Computed values

1. In-Ga-Zn oxide (amorphous, 10:1:1 metal atomic ratio), In atom (neighbours O at 2.07, 2.09, 2.13, 2.16 and 2.17 Å; nearest metal Zn at 3.21 Å; 2.67 Å from the defect) at interstitial H (charge +1; as a hydroxyl; nearest metals In at 2.7 Å, In at 2.7 Å, In at 2.9 Å, Zn at 3.1 Å and In at 3.1 Å): LAK ΔSCF on r²SCAN geometries (remark: not checked against measurements; a learned potential made the glass; without the cell's charged background, about 0.2 eV higher per unit of positive charge) In 3d XPS binding energy shift vs. the mean over In atoms in the defect-free film 0.08 eV
2. In-Ga-Zn oxide (amorphous, 2:1:3 metal atomic ratio), In atom (with a share of the trapped electrons; neighbours O at 2.12, 2.37, 2.39, 2.40 and 2.50 Å; nearest metal Zn at 2.70 Å; 2.66 Å from the defect) at interstitial H (charge -1; as a hydroxyl; nearest metals Zn at 2.5 Å, Zn at 2.5 Å, In at 2.7 Å, Ga at 2.7 Å and Zn at 3.2 Å): HSE06 ΔSCF on r²SCAN geometries (remark: not checked against measurements; a learned potential made the glass; it may ionize in a larger cell; metals trap two of the electrons, and in HSE06 such forms are almost never as stable as charge +1; without the cell's charged background, about 0.2 eV higher per unit of positive charge) In 3d XPS binding energy shift vs. the mean over In atoms in the defect-free film -0.78 eV
3. amorphous InZnO_x (In/Zn = 1/3), In atom (neighbours O at 2.11, 2.15 and 2.26 Å; H at 1.84 and 1.87 Å; nearest metal In at 3.18 Å; 1.74 Å from the defect) at an O vacancy holding two H (charge 0; as two H on metals; the missing O was bonded to 3 In and 1 Zn; nearest metals In at 1.7 Å, Zn at 2.3 Å, In at 2.4 Å, In at 2.7 Å and In at 3.6 Å): LAK ΔSCF on r²SCAN geometries (remark: not checked against measurements; a learned potential made the glass) In 3d XPS binding energy shift vs. the mean over In atoms in the defect-free film 0.00 eV
4. glassy In$_2$O$_3$, In atom (neighbours O at 2.06, 2.08 and 2.14 Å; H at 1.82 Å; nearest metal In at 3.33 Å; 1.82 Å from the defect) at an O vacancy holding two H (charge 0; as two H on metals; the missing O was bonded to 3 In; nearest metals In at 2.2 Å, In at 2.3 Å, In at 2.4 Å, In at 3.2 Å and In at 3.2 Å): LAK ΔSCF on r²SCAN geometries (remark: not checked against measurements; a learned potential made the glass) In 3d XPS binding energy shift vs. the mean over In atoms in the defect-free film 0.17 eV
5. low-density a-InGaZnO$_4$ (ρ = 5.24 g/cm³), In atom (with a share of the trapped electrons; neighbours O at 2.10, 2.20, 2.25 and 2.63 Å; nearest metal In at 2.83 Å; 4.36 Å from the defect) at interstitial H (charge -1; as a hydroxyl; nearest metals Zn at 2.5 Å, Zn at 2.6 Å, In at 2.8 Å, Ga at 2.9 Å and Zn at 3.1 Å): r²SCAN ΔSCF (remark: not checked against measurements; a learned potential made the glass; the structure isn't a minimum in HSE06; metals trap two of the electrons, and in HSE06 such forms are almost never as stable as charge +1; without the cell's charged background, about 0.2 eV higher per unit of positive charge) In 3d XPS binding energy shift vs. the mean over In atoms in the defect-free film 0.00 eV
6. In-Ga-Zn oxide (amorphous, 2:3:1 metal atomic ratio), In atom (with a share of the trapped electrons; neighbours O at 2.15, 2.20, 2.33 and 2.57 Å; nearest metal In at 2.88 Å; 3.06 Å from the defect) at interstitial H (charge -1; as a hydroxyl; nearest metals Ga at 2.4 Å, Ga at 2.8 Å, Zn at 2.8 Å, In at 2.9 Å and In at 3.1 Å): LAK ΔSCF on r²SCAN geometries (remark: not checked against measurements; a learned potential made the glass; it may ionize in a larger cell; metals trap two of the electrons, and in HSE06 such forms are almost never as stable as charge +1; includes a lasting rearrangement of the glass; without the cell's charged background, about 0.2 eV higher per unit of positive charge) In 3d XPS binding energy shift vs. the mean over In atoms in the defect-free film -0.65 eV
7. In-Ga-Zn oxide (amorphous, 2:1:2 metal atomic ratio), In atom (with a share of the trapped electrons; neighbours O at 2.21, 2.22, 2.34 and 2.64 Å; nearest metal Ga at 3.09 Å; 1.89 Å from the defect) at an O vacancy (charge 0; the missing O was bonded to 2 In and 1 Zn; nearest metals In at 1.9 Å, Zn at 2.3 Å, Zn at 2.6 Å, In at 2.7 Å and Zn at 3.2 Å): HSE06 ΔSCF on r²SCAN geometries (remark: not checked against measurements; a learned potential made the glass; it may ionize in a larger cell) In 3d XPS binding energy shift vs. the mean over In atoms in the defect-free film -0.86 eV
8. In-Ga-Zn oxide (amorphous, 4:1:1 metal atomic ratio), In atom (neighbours O at 2.04, 2.09, 2.11, 2.21 and 2.38 Å; nearest metal Zn at 3.13 Å; 2.57 Å from the defect) at interstitial H (charge +1; as a hydroxyl; nearest metals In at 2.6 Å, In at 2.7 Å, In at 2.7 Å, In at 3.0 Å and In at 3.1 Å): HSE06 ΔSCF on r²SCAN geometries (remark: not checked against measurements; a learned potential made the glass; without the cell's charged background, about 0.2 eV higher per unit of positive charge) In 3d XPS binding energy shift vs. the mean over In atoms in the defect-free film 0.37 eV
9. amorphous InGaZnO$_4$ capped with amorphous HfO$_2$, In atom (bonded to 5 O at 2.03 to 2.15 Å; 2.8 Å from the defect's centre; 4.7 Å into the amorphous InGaZnO4 from the interface) at interstitial H (charge +1; 5.8 Å into the amorphous InGaZnO4 from the interface) in a stack: PBEsol ΔSCF on HSE06 geometries (remark: atoms' shifts narrowly missed their lab check; one small model of the interface) In 3d chemical shift relative to the same atom in the absence of the defect 0.59 eV, In 3d chemical shift due to initial-state effects, relative to the same atom in the defect-free system 0.56 eV, contribution of final-state screening to the indium 3d XPS shift compared with the same atom without the defect 0.03 eV
10. amorphous InGaO_x (In/Ga = 1/1), In atom (neighbours O at 2.04, 2.14, 2.17 and 2.51 Å; H at 1.73 Å; nearest metal Ga at 3.22 Å; 1.73 Å from the defect) at an O vacancy holding two H (charge 0; as two H on metals; the missing O was bonded to 2 In and 1 Ga; nearest metals Ga at 1.7 Å, In at 2.2 Å, In at 2.2 Å, In at 3.6 Å and Ga at 3.7 Å): HSE06 ΔSCF on r²SCAN geometries (remark: not checked against measurements; a learned potential made the glass) In 3d XPS binding energy shift vs. the mean over In atoms in the defect-free film -0.02 eV
11. amorphous In-Ga oxide (In:Ga = 2:1), In atom (with a share of the trapped electrons; neighbours O at 2.07, 2.17, 2.21 and 2.59 Å; nearest metal In at 2.76 Å; 4.67 Å from the defect) at interstitial H (charge -1; as a hydroxyl; nearest metals Ga at 2.5 Å, In at 2.5 Å, In at 2.9 Å, In at 2.9 Å and Ga at 2.9 Å): HSE06 ΔSCF on r²SCAN geometries (remark: not checked against measurements; a learned potential made the glass; metals trap two of the electrons, and in HSE06 such forms are almost never as stable as charge +1; includes a lasting rearrangement of the glass; without the cell's charged background, about 0.2 eV higher per unit of positive charge) In 3d XPS binding energy shift vs. the mean over In atoms in the defect-free film -0.42 eV
12. CuAu-I ordered In$_{0.5}$Ga$_{0.5}$As (space group P$\bar{4}$m2, #115), beryllium–vacancy complex (Be$_{Ga}$–v$_{As}$), In and Ga in alternate (001) planes (the real alloy is mostly random), charge +2, atom: In with 3 As at 2.57 to 2.58 Å, 3.1 Å from the defect: r²SCAN ΔSCF (remark: such values missed their lab check, which had only other elements; one k-point can split like atoms by about 0.3 eV; less sure, as charge may have moved towards the hole) In 3d core-level shift relative to the perfect crystal 0.97 eV, ΔE$_B$(In 3d) due to final-state effects (vs. the pristine host) -0.02 eV